At the DFT (r2SCAN) level, SrAu2Al2 [P4/nmm] shows an energy of formation of -0.69 eV per atom.

According to DFT (r2SCAN), ScTiGe4(115) surface [Amm2] has a surface energy of 1.24 J/m².